First-principles data

r2SCAN meta-GGA gives orthorhombic Ca1 Pt2 Sr1 Zn1 in Imm2 a theoretical E$_{g}$^SOC of 0.00 eV.

r²SCAN+rVV10 shifted to the HSE06 gap gives monoclinic Cl6 K1 Pu1 in C2/m a RI (long-wavelength limit) of 2.00, an optical dielectric constant of 4.00, a refractive index at a wavelength of 589 nm of 2.18, a static electronic birefringence of 0.081, a birefringence at 589 nm of 0.431 and an absorption threshold for vertical transitions at α = 1 μm⁻¹ of 1.81 eV.

HSE06 hybrid DFT predicts that orthorhombic Mg1 O4 Ti2 in Imma has a theoretical min. direct gap of 2.26 eV.

r2SCAN meta-GGA predicts that hexagonal Ca3 O3 S4 V2 in P6$_{3}$ has a bulk modulus B of 60 GPa.

r²SCAN+rVV10 shifted to the HSE06 gap gives triclinic C$_{7}$H$_{13}$N$_{5}$ in P$\bar{1}$ a refractive index for 589 nm light polarised at an angle of 28° to the b-axis of 1.58, an index of refraction at 589 nm for light polarized 14° from the c-axis of 1.71 and a refractive index at 589 nm in a direction 26° from the a axis of 1.72.

r2SCAN meta-GGA gives Y5Mg2Ni2 in Cmce a maximum ρλ over the transport axes of 39.9 ×10⁻¹⁶ Ω m².

r2SCAN meta-GGA predicts that monoclinic Ac4 Ir2 Rh1 in C2/m has an Ac 6d orbital occupancy per atom of 2.1, a DOS-weighted average of E − E$_{F}$ over occupied Ac 6d states of -2.37 eV, an Ac 5f orbital occupancy per atom of 0.3, a DOS-weighted average of E − E$_{F}$ over occupied Ac 5f states of -2.22 eV, a Rh 4d orbital occupancy per atom of 8.4 and a DOS-weighted average of E − E$_{F}$ over occupied Rh 4d states of -2.18 eV.

r²SCAN+U gives rhombohedral F6 Rb4 V1 in R$\bar{3}$c a closest V–F contact distance of 2.11 Å and a closest Rb–F contact distance of 2.71 Å.

r²SCAN+U gives monoclinic Ca5 O6 V1 in C2/m a net magnetic moment μ of 0.00 μ_B/atom.

r2SCAN meta-GGA gives tetragonal Ni2 Pr1 Sn2 in I4/mmm a mean atomic volume of 20.4 Å3/atom.

r²SCAN+rVV10 gives AgAuTe in C2/m an unscreened free-carrier plasma energy ħω_p of 2.07 eV, a smallest principal Drude plasma energy ħω_p of 1.90 eV, a lowest-energy plasmon of 11.32 eV, a fraction of incident sunlight absorbed by an opaque specimen of 62 %, a daylight transmittance of a 10 nm film of 31 % and a spectral width of the indefinite-permittivity range of 0.00 eV.

r2SCAN meta-GGA predicts that hexagonal Cu1 In1 Mg1 in P$\bar{6}$2m has a mean atomic volume of 18.1 Å3/atom.